DFT results

Task: estimate the ωB97X-D3(BJ) result for gaseous C7F8⁺ (doublet, cation of: octafluorotoluene).
Answer: lowest F Hirshfeld atomic charge -0.06 e, Hirshfeld charge of the most positive fluorine atom 0.04 e, lowest C Hirshfeld atomic charge -0.04 e, Hirshfeld charge of the most positive carbon atom 0.26 e, minimum F atomic spin population (Hirshfeld) -0.02 and highest Hirshfeld atomic spin density on any F atom 0.07

Q: What does ωB97X-D3(BJ) give for gaseous CF3OCHF2⁻ (doublet, in loosely held pieces, anion of: difluoromethyl trifluoromethyl ether)?
A: The lowest F Hirshfeld atomic charge is -0.20 e, the Hirshfeld charge of the most positive fluorine atom is -0.12 e, the Hirshfeld charge of the oxygen atom is -0.43 e, the minimum F atomic spin population (Hirshfeld) is 0.00, the highest Hirshfeld atomic spin density on any F atom is 0.11 and the net Hirshfeld spin population at the O site is 0.01.

Task: estimate the ωB97X-D3(BJ) result for gaseous CF3CH=CF2⁺ (doublet, cation of: 1,1,3,3,3-pentafluoropropene).
Answer: lowest F Hirshfeld atomic charge -0.03 e, Hirshfeld charge of the most positive fluorine atom 0.10 e, minimum Hirshfeld atomic charge among C atoms with no attached H 0.25 e, highest Hirshfeld charge among C atoms not bonded to H 0.36 e, net charge on the CH group from Hirshfeld population analysis 0.24 e and minimum F atomic spin population (Hirshfeld) 0.00

Task: estimate the ωB97X-D3(BJ) result for gaseous CH2FCF3 (name: 1,1,1,2-tetrafluoroethane).
Answer: lowest F Hirshfeld atomic charge -0.10 e, Hirshfeld charge of the most positive fluorine atom -0.08 e, net charge on the CH2 group from Hirshfeld population analysis 0.14 e and Hirshfeld charge q of the C atom without C–H bonds 0.20 e